At the GGA-PBEsol level, tetragonal Tl2SnPbI6 (P4/mmm) shows a lowest optical phonon at the zone centre (negative if imaginary) of -43.37 cm⁻¹.

At the GFN1-xTB (tight binding) level, Ti4VCN4 (R3m) shows a lowest optical phonon at the zone centre (negative if imaginary) of 101.4 cm⁻¹.

At the SevenNet-0 (machine-learned potential) level, orthorhombic CaFe2OS2 (Pmmn) shows a lowest optical phonon at the zone centre (negative if imaginary) of -25.09 cm⁻¹.

According to MACE-MPA-0 (machine-learned potential), CaCu3Os4O12 (Im-3) has a lowest optical phonon at the zone centre (negative if imaginary) of 93.21 cm⁻¹.

According to PET-MAD-S 1.6+D3(BJ) (machine-learned potential), monoclinic ordered In0.5Ga0.5S (Pm) has a lowest optical phonon at the zone centre (negative if imaginary) of 55.50 cm⁻¹.

According to PET-MAD-S 1.6 (machine-learned potential), tetragonal Hf4TaN5 (I4/mmm) has a lowest optical phonon at the zone centre (negative if imaginary) of 50.66 cm⁻¹.

According to SevenNet-l3i5+D3(BJ) (machine-learned potential), rhombohedral PbSi5N8 (R-3m) has a lowest optical phonon at the zone centre (negative if imaginary) of 123.2 cm⁻¹.

At the GFN1-xTB (tight binding) level, Cu3Cl2Br (Immm) shows a lowest optical phonon at the zone centre (negative if imaginary) of 67.10 cm⁻¹.

At the MACE-MPA-0 (machine-learned potential) level, FeCoCu (P3m1) shows a lowest optical phonon at the zone centre (negative if imaginary) of 95.15 cm⁻¹.

At the PET-OMat-S (machine-learned potential) level, YbC6 (P63/mmc) (-0.75% biaxial strain in the (0001) plane) shows a lowest optical phonon at the zone centre (negative if imaginary) of 43.38 cm⁻¹.

At the GGA-PBEsol level, hcp ruthenium (P = 2 GPa) shows a lowest optical phonon at the zone centre (negative if imaginary) of 197.9 cm⁻¹.

At the MACE-MPA-0 (machine-learned potential) level, Ta4NBr (P4mm) shows a lowest optical phonon at the zone centre (negative if imaginary) of 31.59 cm⁻¹.

At the GGA-PBE level, TiSiC2 (P63mc) (at 4 GPa) shows a lowest optical phonon at the zone centre (negative if imaginary) of 100.5 cm⁻¹.

According to PET-MAD-S 1.6 (machine-learned potential), Hg6S5Se (P3m1) has a lowest optical phonon at the zone centre (negative if imaginary) of 14.57 cm⁻¹.

According to MACE-MPA-0 (machine-learned potential), hexagonal Nb3Co3Ge2Si (P-6) has a lowest optical phonon at the zone centre (negative if imaginary) of 83.40 cm⁻¹.

According to LDA, a 2D sheet of ordered GaSe0.5S0.5 has a lowest optical phonon at the zone centre (negative if imaginary) of 60.98 cm⁻¹.

According to GGA-PBE, tetragonal lanthanum oxychloride (P4/nmm) (biaxial ε_∥ = -1.5%, (001) plane) has a lowest optical phonon at the zone centre (negative if imaginary) of 109.9 cm⁻¹, a mean electronic relative permittivity of 4.295, a long-wavelength refractive index (mean over directions) of 2.072 and a birefringence (extraordinary less ordinary index) of -0.065.

According to GGA-PBE, cubic Cu2NiIn (F-43m) has a lowest optical phonon at the zone centre (negative if imaginary) of 138.1 cm⁻¹.

At the GGA-PBE level, trigonal MgCdZnO3 (P3m1) (ε_[1-100] = +0.75%, uniaxial) shows a lowest optical phonon at the zone centre (negative if imaginary) of 93.56 cm⁻¹.

At the MACE-MPA-0 (machine-learned potential) level, cubic Ba2ZrRuO6 (Fm-3m) shows a lowest optical phonon at the zone centre (negative if imaginary) of 109.2 cm⁻¹.

At the PET-MAD-S 1.6 (machine-learned potential) level, Li3Mg2Bi2 (C2/m) shows a lowest optical phonon at the zone centre (negative if imaginary) of 49.47 cm⁻¹.

According to SevenNet-0 (machine-learned potential), trigonal Cr2Ti2C3Si (P3m1) has a lowest optical phonon at the zone centre (negative if imaginary) of 19.67 cm⁻¹.

According to EAM (force field), cubic TaMoCo4 (F-43m) has a lowest optical phonon at the zone centre (negative if imaginary) of 48.40 cm⁻¹.

At the GGA-PBEsol level, trigonal ordered CdS0.5Te0.5 (P3m1) (biaxial ε_∥ = +4.5%, (0001) plane) shows a lowest optical phonon at the zone centre (negative if imaginary) of 32.40 cm⁻¹.

At the LDA level, delafossite copper indium oxide (R-3m) (ε_[0001] = -3%, uniaxial) shows a lowest optical phonon at the zone centre (negative if imaginary) of 127.4 cm⁻¹.

At the PET-OMAD-S+D3(BJ) (machine-learned potential) level, rhombohedral bismuth telluride (R-3m) (+1.6% (0001) biaxial strain, out-of-plane dimension fixed) shows a lowest optical phonon at the zone centre (negative if imaginary) of 42.91 cm⁻¹.

According to r²SCAN, hexagonal germanium dioxide (P6_422) (cell parameters taken from TiO2) has a lowest optical phonon at the zone centre (negative if imaginary) of 103.4 cm⁻¹.

According to GFN1-xTB (tight binding), tetragonal ordered Sn0.125Ge0.125Si0.75 (P-42m) (P = 1 GPa) has a lowest optical phonon at the zone centre (negative if imaginary) of 57.52 cm⁻¹.

At the MACE-MPA-0 (machine-learned potential) level, tetragonal KNa2PS4 (I-42m) (cell parameters taken from KAg2PS4) shows a lowest optical phonon at the zone centre (negative if imaginary) of 33.86 cm⁻¹.

At the SevenNet-l3i5 (machine-learned potential) level, tetragonal Pb2RuO4 (I4/mmm) shows a lowest optical phonon at the zone centre (negative if imaginary) of -68.38 cm⁻¹.

At the GGA-PBEsol level, trigonal Hf2SnO6 (P-3m1) (P = 2.5 GPa) shows a lowest optical phonon at the zone centre (negative if imaginary) of 90.13 cm⁻¹.

According to PET-MAD-S 1.6 (machine-learned potential), InGaNAs (Cm) has a lowest optical phonon at the zone centre (negative if imaginary) of 50.35 cm⁻¹.